Compound, Space group, Functional, VRH shear modulus G [GPa], Polycrystalline Young's modulus (Hill) [GPa], Elastic tensor component C11 [GPa], Elastic tensor component C12 [GPa], Elastic tensor component C13 [GPa], Elastic tensor component C33 [GPa]
tetragonal intermetallic CaCuIn₅, "P4/mmm, tetragonal", PET-OMat-S (machine-learned potential), 14.49, 38.43, 56.03, 25.18, 27.71, 58.05